Simulation summary

Sn8AuPt [C222], (010)-plane biaxial strain: -1.2% / PET-OMAD-S (machine-learned potential) / ΔE vs. the undeformed cell 2.189 meV/atom / avg. in-plane stress (+ = tension) -1.204 GPa
scheelite-type silver pertechnetate, +3% uniaxial deformation along [001] / r2SCAN / ΔE vs. the undeformed cell 1.020 meV/atom / σ_uniaxial (tensile > 0) 0.794 GPa